Within DFT (r2SCAN), KRhTlH7 (Cm) is found to have a net spin moment of 0.00 μ_B/atom.

Within DFT (r2SCAN), CoPS (Pmn2_1) is found to have a mean atomic volume of 13.4 A^3/atom.

Within r²SCAN+D4, Li2Mo3Te7I6 (P3) is found to have a crystal density of 4.88 g/cc and an E_hull (compound itself excluded from the hull) of 88 meV per atom.

FeO2 (P-31m) (double counting: following, kelvin: 600) was studied in PBEsol+DMFT at 600 K, paramagnetic, where its DMFT bandgap Eg in the PM phase equals 0.0 eV, its largest dynamically screened local magnetic moment along a single axis in the paramagnetic phase (DMFT) equals 4.5 Bohr magnetons and its maximum root-mean-square z component of the instantaneous local moment in DMFT equals 4.59 Bohr magnetons.

SrNi5GeP2 (Cmcm) was studied in DFT (r2SCAN), where its net spin moment equals 0.00 μ_B/atom.

Within DFT (r2SCAN), (H3O)Cs3(SO4)2·H2O (P1) is found to have a mean atomic volume of 16.1 A^3/atom.

RbLuSe2 (R-3m) was studied in hybrid DFT (HSE06), where its computed bandgap energy equals 2.79 eV.

La5Ni2Sn (I4/mcm) was studied in DFT (r2SCAN), where its formation energy equals -0.41 eV per atom.